compound & symmetry & functional & remark & result \\
\hline
FeVNb & Amm2, No. 38 & DFT (r2SCAN) & - & total magnetic moment per atom 0.0 Bohr magnetons per atom \\
MgCuNaS$_2$ & P2/c, No. 13 & hybrid DFT (HSE06) & - & calculated minimum direct band gap 3.77 eV; calculated band gap in the presence of spin-orbit coupling 3.58 eV \\
Ga$_4$Ir$_5$Sc & P4/mmm, No. 123 & DFT (r2SCAN) & metallic, and in good metals electrons carry most of the heat & K/G 2.60; longitudinal wave velocity 4.83 km s⁻¹; sound velocity v$_T$ (shear mode) 2.43 km s⁻¹; average elastic wave velocity v$_m$ 2.73 km s⁻¹; θ$_{Debye}$ 334 K; κ$_{min}$ 0.91 W m-1 K-1 \\
ThTeO5 & C2/c & DFT (r2SCAN) & - & avg. Bader vol. (Th) 17.8 Å^3; avg. Bader vol. (Te) 8.6 Å^3; avg. Bader vol. (O) 15.5 Å^3 \\
Rb4CePm3S8 & R-3m & r2SCAN+rVV10 shifted to the HSE06 gap & 4f levels left out & direct absorption edge (α = 1 μm⁻¹) 5.16 eV; calculated onset–gap separation (E$_{onset}$ − E$_{gap}$) 2.31 eV; direct absorption edge (α = 10 μm⁻¹) 5.30 eV; direct absorption coefficient at 589 nm 0.00 per μm; ideal solar cell efficiency η (thickness L = 0.5 μm, direct absorption) 2.4 % \\
HfNi9Zn2 & P4/mmm & DFT (r2SCAN) & - & intraband plasma frequency 3.46 eV; root mean square (RMS) electron velocity on the Fermi surface 2.97 ×10⁵ m/s; figure of merit ρ$_{0λ}$ 14.9 ×10⁻¹⁶ Ω m²; minimum plasma energy ħω_p 2.45 eV; maximum plasma frequency 3.87 eV; ρλ along the most favorable axis 11.6 ×10⁻¹⁶ Ω m² \\
SrBa$_2$B$_6$O$_{12}$ & R-3c, No. 167 & DFT (r2SCAN) & - & Ba 5p electron count per atom (filled states) 5.9; DOS-weighted average of E − E$_{VBM}$ over occupied Ba 5p states -9.99 eV; B 2p electron count per atom (filled states) 1.1; DOS-weighted average of E − E$_{VBM}$ over occupied B 2p states -4.68 eV; O 2p electron count per atom (filled states) 5.0; DOS-weighted average of E − E$_{VBM}$ over occupied O 2p states -2.63 eV \\
PtCo$_2$Ti$_2$ & Cmcm, No. 63 & DFT (r2SCAN) & - & enthalpy of formation -0.5 eV atom⁻¹ \\